Computed values

We ran LDA+SOC on ZrNi4Sn (F-43m) and found that its density of states within about 0.2 eV of the Fermi energy is 1.012 states/eV per atom.
We ran r2SCAN+D3(BJ)-ATM on bcc barium metal ((001) plane strained biaxially by +3%) and found that its density of states within about 0.2 eV of the Fermi energy is 1.271 states/eV per atom, its average Fermi velocity is 3.828 10⁵ m/s, its direction-averaged Drude plasma frequency is 2.835 eV, its ab-plane unscreened plasma frequency is 2.871 eV, its Drude plasma energy ħω_p along the c axis is 2.763 eV and its direction-averaged resistivity scaling figure of merit (ρ_0λ) is 26.23 10⁻¹⁶ Ω m².
We ran HSE06 on hexagonal Pt₅In (P6̄2m) and found that its density of states within about 0.2 eV of the Fermi energy is 0.815 states/eV per atom.
We ran HISS on tetragonal ZrNbGe₂Sb₂ (P4mm) and found that its density of states within about 0.2 eV of the Fermi energy is 0.213 states/eV per atom.
We ran HSE06 on rhombohedral Au₂SnSb (R3̄m) ((112̄0) plane strained biaxially by -0.75%) and found that its density of states within about 0.2 eV of the Fermi energy is 0.395 states/eV per atom and its average Fermi velocity is 11.14 10⁵ m/s.
When tetragonal Ta₄ZrRh (P4/mmm) is calculated with r2SCAN, the density of states within about 0.2 eV of the Fermi energy is 0.928 states/eV per atom, the direction-averaged Drude plasma frequency is 5.239 eV, the ab-plane unscreened plasma frequency is 5.806 eV, the Drude plasma energy ħω_p along the c axis is 3.864 eV, the direction-averaged resistivity scaling figure of merit (ρ_0λ) is 8.488 10⁻¹⁶ Ω m² and the bulk resistivity × MFP, basal plane is 7.179 10⁻¹⁶ Ω m².
When hexagonal SrAuSn (P6₃/mmc) is calculated with r2SCAN+rVV10, the density of states within about 0.2 eV of the Fermi energy is 0.787 states/eV per atom.
When tetragonal Zn₃Cu (I4/mmm) (constrained to the Au₃Cu lattice) is calculated with r2SCAN, the density of states within about 0.2 eV of the Fermi energy is 0.330 states/eV per atom and the average Fermi velocity is 10.85 10⁵ m/s.
When hexagonal copper diselenide (CuSe₂) (P6₃/mmc) is calculated with PBEsol, the density of states within about 0.2 eV of the Fermi energy is 0.503 states/eV per atom, the direction-averaged Drude plasma frequency is 4.370 eV, the ab-plane unscreened plasma frequency is 4.011 eV, the Drude plasma energy ħω_p along the c axis is 5.013 eV, the direction-averaged resistivity scaling figure of merit (ρ_0λ) is 14.52 10⁻¹⁶ Ω m² and the bulk resistivity × MFP, basal plane is 17.25 10⁻¹⁶ Ω m². Experimentally, CuSe2 (phase not stated) has a plasma energy of 5.4 eV (approximate, free-carrier part with interband transitions removed, reflectivity Drude-oscillator fit).
We ran HSE06 on MnAl (Pm-3m) (-0.8% biaxial strain in the (110) plane) and found that its density of states within about 0.2 eV of the Fermi energy is 0.314 states/eV per atom, its spin polarization near E_F is -55.13 %, its largest single-site spin moment (m_max) is 3.891 Bohr magnetons and its average in-plane stress (σ_xx + σ_yy)/2 (tensile > 0) is -2.106 GPa. Experiment gives unstrained MnAl (τ, P4/mmm) an ordered moment of 1.94 μB (for Mn).
We ran HSE06 on B2 IrAl (uniaxially strained by -2.25% along [001], zero transverse strain) and found that its density of states within about 0.2 eV of the Fermi energy is 0.144 states/eV per atom, its ΔE vs. the undeformed cell is 10.20 meV/atom and its uniaxial tensile stress (negative in compression) is -11.07 GPa.
When tetragonal V₂Te (P4/nmm) (constrained to the Ta₂Te lattice) is calculated with LDA, the density of states within about 0.2 eV of the Fermi energy is 1.036 states/eV per atom.
When LaNiAl3 (I-4m2) (on the lattice of LaNiGa3) is calculated with rMS-RPBEl, the density of states within about 0.2 eV of the Fermi energy is 0.537 states/eV per atom.
We ran LDA on hexagonal YNi₃Cu₂ (P6/mmm) ((0001) plane strained biaxially by +1.5%) and found that its density of states within about 0.2 eV of the Fermi energy is 0.707 states/eV per atom.
When tetragonal Hf₃Pt₂Au (P4/mmm) is calculated with r2SCAN, the density of states within about 0.2 eV of the Fermi energy is 0.781 states/eV per atom.
We ran HSE06 on tetragonal VNb₂ (I4/mmm) and found that its density of states within about 0.2 eV of the Fermi energy is 1.265 states/eV per atom, its average Fermi velocity is 4.516 10⁵ m/s, its C11 is 259.1 GPa, its C12 is 139.4 GPa, its C13 is 151.2 GPa and its C33 is 232.2 GPa.
We ran HSE06 on CrB-type nickel monoboride and found that its density of states within about 0.2 eV of the Fermi energy is 0.190 states/eV per atom and its average Fermi velocity is 6.696 10⁵ m/s.
When orthorhombic SrZn₂GaGe (Imm2) is calculated with r2SCAN, the density of states within about 0.2 eV of the Fermi energy is 0.200 states/eV per atom, the direction-averaged Drude plasma frequency is 4.452 eV and the direction-averaged resistivity scaling figure of merit (ρ_0λ) is 22.94 10⁻¹⁶ Ω m².
We ran r2SCAN on Zr4B2SbS (P-6m2) and found that its density of states within about 0.2 eV of the Fermi energy is 0.402 states/eV per atom.
When hexagonal IrCu₃ (P6₃/mmc) is calculated with HSE06, the density of states within about 0.2 eV of the Fermi energy is 0.511 states/eV per atom.
When Mg2PtSi2 (P4/mbm) is calculated with r2SCAN+SOC, the density of states within about 0.2 eV of the Fermi energy is 0.229 states/eV per atom.
We ran r2SCAN+rVV10+SOC on tetragonal ordered Sn₀.₂₅Ge₀.₇₅ (I4̄2d) and found that its density of states within about 0.2 eV of the Fermi energy is 0.007 states/eV per atom.
When hexagonal CaNi₃In₂ (P6/mmm) is calculated with LDA, the density of states within about 0.2 eV of the Fermi energy is 0.397 states/eV per atom.
We ran SCAN on cubic Sr₂ZrAlO₆ (Fm3̄m) (constrained to the Sr₂TiAlO₆ lattice) and found that its density of states within about 0.2 eV of the Fermi energy is 0.426 states/eV per atom.
We ran HSE06 on hexagonal LaPdSi (P6̄m2) (uniaxially strained by +2.4% along [11̄00], zero transverse strain) and found that its density of states within about 0.2 eV of the Fermi energy is 0.595 states/eV per atom, its average Fermi velocity is 4.829 10⁵ m/s, its ΔE vs. the undeformed cell is 6.245 meV/atom and its uniaxial tensile stress (negative in compression) is 3.383 GPa.
When hexagonal diamond tin ((0001) plane strained biaxially by -0.5%) is calculated with LDA, the density of states within about 0.2 eV of the Fermi energy is 0.066 states/eV per atom.
When Nb3Si5As (C2) is calculated with MS1, the density of states within about 0.2 eV of the Fermi energy is 0.300 states/eV per atom.
When B19 MoRh is calculated with r2SCAN+D3(BJ)-ATM, the density of states within about 0.2 eV of the Fermi energy is 0.762 states/eV per atom and the average Fermi velocity is 5.297 10⁵ m/s.
We ran HSE06 on orthorhombic PdInSn (Cmmm) and found that its density of states within about 0.2 eV of the Fermi energy is 0.401 states/eV per atom.
We ran optB88-vdW on trigonal Pt₃SeS₃Te₂ (P3m1) ((0001) plane strained biaxially by +1.2%) and found that its density of states within about 0.2 eV of the Fermi energy is 0.400 states/eV per atom.
When tetragonal Ir₂PdSi₂ (P4/mbm) is calculated with PBEsol, the density of states within about 0.2 eV of the Fermi energy is 0.335 states/eV per atom, the Hill-averaged shear modulus G_H is 78.95 GPa, the aggregate Young's modulus Y (VRH) is 215.1 GPa, the C11 is 351.2 GPa, the C12 is 255.3 GPa and the C13 is 153.8 GPa.
When trigonal ReFePt (P3m1) is calculated with r2SCAN (remark: not the ground state), the density of states within about 0.2 eV of the Fermi energy is 1.011 states/eV per atom, the average Fermi velocity is 3.617 10⁵ m/s, the spin polarization near E_F is -29.57 % and the largest single-site spin moment (m_max) is 3.055 Bohr magnetons.